Calculated properties

When fluorite-type plumbic oxide (under an applied pressure of 3 GPa) is calculated with GGA-PBEsol, the density of states within about 0.2 eV of the Fermi level is 0.265 states/eV per atom and the mean Fermi velocity is 2.196 10⁵ m/s.

We ran GGA-PBEsol on MgYNi4 (F-43m) (-2% uniaxial strain along [110]) and found that its density of states within about 0.2 eV of the Fermi level is 0.848 states/eV per atom, its energy relative to the unstrained cell is 3.133 meV/atom and its uniaxial stress, positive in tension is -3.650 GPa.

We ran HSE on RhGdP (I4₁md) and found that its density of states within about 0.2 eV of the Fermi level is 0.366 states/eV per atom, its spin polarisation near the Fermi level is 7.69 % and its largest spin moment on one atom is 7.053 μB.

When HfIr₂Sc (Fm3̄m) is calculated with v2-sregTM, the density of states within about 0.2 eV of the Fermi level is 0.802 states/eV per atom and the mean Fermi velocity is 4.810 10⁵ m/s.

When In₃Pd₂Hf₃ (P6̄2m) is calculated with HSE03, the density of states within about 0.2 eV of the Fermi level is 0.467 states/eV per atom.

When PtFe₈Mn (Cmmm) is calculated with GGA-PBEsol, the density of states within about 0.2 eV of the Fermi level is 0.912 states/eV per atom, the spin polarisation near the Fermi level is 33.85 % and the largest spin moment on one atom is 2.907 μB.

When epsilon-Ti2N (P42/mnm) (-1.2% biaxial strain in the (100) plane) is calculated with rVV10, the density of states within about 0.2 eV of the Fermi level is 0.491 states/eV per atom, the energy relative to the unstrained cell is 3.219 meV/atom and the mean in-plane stress, positive in tension is -3.350 GPa.

When CoNb₇ (Im3̄m) is calculated with HSE, the density of states within about 0.2 eV of the Fermi level is 0.833 states/eV per atom, the spin polarisation near the Fermi level is 15.83 % and the largest spin moment on one atom is 1.840 μB.

We ran LDA on Cd2SeTe (P4/nmm) and found that its density of states within about 0.2 eV of the Fermi level is 0.367 states/eV per atom.

When Cd₃SbI₃ (Pm3̄m) is calculated with LDA, the density of states within about 0.2 eV of the Fermi level is 0.321 states/eV per atom.

When AgFeS2 (P63/mmc) is calculated with PBEsol+SOC (remark: doubtful), the density of states within about 0.2 eV of the Fermi level is 0.926 states/eV per atom.

We ran GGA-PBEsol on Ru₃ZrN₄ (Cmmm) (under an applied pressure of 12 GPa) and found that its density of states within about 0.2 eV of the Fermi level is 0.872 states/eV per atom.

When Cu₃Au (P4/nmm) is calculated with rSCAN, the density of states within about 0.2 eV of the Fermi level is 0.293 states/eV per atom.

We ran r²SCAN on Cu₃Se₂ (R32) (constrained to the Pd₃Se₂ lattice) and found that its density of states within about 0.2 eV of the Fermi level is 1.004 states/eV per atom, its shear modulus (Hill average) is 9.10 GPa, its Young's modulus (Hill average) is 25.33 GPa, its elastic constant C11 is 63.89 GPa, its elastic constant C12 is 24.94 GPa and its elastic constant C13 is 35.63 GPa.

When Ni₂Fe₃Mn₂ (I4mm) ((110) biaxial strain, ε = -3%) is calculated with GGA-PBEsol (remark: doubtful: the average over energy may be far from the value at the Fermi level itself, and can even change the other way), the density of states within about 0.2 eV of the Fermi level is 1.136 states/eV per atom.

We ran WC on barium titanium selenide (P4mm) and found that its density of states within about 0.2 eV of the Fermi level is 0.255 states/eV per atom.

We ran MGGAC on PtPd₂CoSe₆ (R3̄) and found that its density of states within about 0.2 eV of the Fermi level is 0.469 states/eV per atom.

We ran SCAN on IrAg2CuAl4 (P3m1) and found that its density of states within about 0.2 eV of the Fermi level is 0.212 states/eV per atom.

When Ag₂AuS₂ (C2/m) is calculated with r2SCAN-L, the density of states within about 0.2 eV of the Fermi level is 0.150 states/eV per atom.

We ran vdW-DF2 on vanadium aluminium carbide MAX phase ((112̄0) biaxial strain, ε = -1.6%) and found that its density of states within about 0.2 eV of the Fermi level is 0.613 states/eV per atom, its energy relative to the unstrained cell is 6.994 meV/atom and its mean in-plane stress, positive in tension is -5.584 GPa.

We ran MS2 on NbHf₃C₂Si₂ (P3m1) and found that its density of states within about 0.2 eV of the Fermi level is 0.450 states/eV per atom.

We ran HSE on Fe₆CN₂ (P3̄1m) (under an applied pressure of 5 GPa) (remark: doubtful: the run may have ended in a false, metastable or unconverged electronic or spin state) and found that its density of states within about 0.2 eV of the Fermi level is 0.325 states/eV per atom, its spin polarisation near the Fermi level is -34.49 % and its largest spin moment on one atom is 2.627 μB.

We ran WC on Hf3C2 (P-3m1) and found that its density of states within about 0.2 eV of the Fermi level is 0.498 states/eV per atom.

We ran MVS on Cu₂SrO₃ (Cmmm) and found that its density of states within about 0.2 eV of the Fermi level is 0.301 states/eV per atom.

We ran LDA on RuSr₃O₆ (C2/m) and found that its density of states within about 0.2 eV of the Fermi level is 0.573 states/eV per atom.

When Cu₄La₂P₃ (I4̄m2) is calculated with optB86b-vdW, the density of states within about 0.2 eV of the Fermi level is 0.530 states/eV per atom.

We ran r²SCAN on Ti3Mo5 (P4/mmm) and found that its density of states within about 0.2 eV of the Fermi level is 1.061 states/eV per atom, its shear modulus (Hill average) is 56.00 GPa, its Young's modulus (Hill average) is 153.3 GPa, its elastic constant C11 is 344.3 GPa, its elastic constant C12 is 117.4 GPa and its elastic constant C13 is 132.8 GPa.

When Cu₅Ta₄ (I4/mmm) is calculated with r²SCAN, the density of states within about 0.2 eV of the Fermi level is 0.627 states/eV per atom.

When V2ZnO (Cmcm) is calculated with r²SCAN, the density of states within about 0.2 eV of the Fermi level is 0.528 states/eV per atom.

When Ru₃V (Imm2) is calculated with GGA-PBEsol, the density of states within about 0.2 eV of the Fermi level is 0.799 states/eV per atom and the mean Fermi velocity is 4.061 10⁵ m/s.

When InAgAuCu (F4̄3m) is calculated with LAK, the density of states within about 0.2 eV of the Fermi level is 0.248 states/eV per atom and the mean Fermi velocity is 14.12 10⁵ m/s.

When Zr6MoCu (Pmmm) is calculated with r²SCAN, the density of states within about 0.2 eV of the Fermi level is 1.028 states/eV per atom, the shear modulus (Hill average) is 42.40 GPa, the Young's modulus (Hill average) is 112.2 GPa, the Poisson's ratio (Hill average) is 0.324, the longitudinal speed of sound in a polycrystal is 4.775 km/s and the transverse speed of sound in a polycrystal is 2.439 km/s.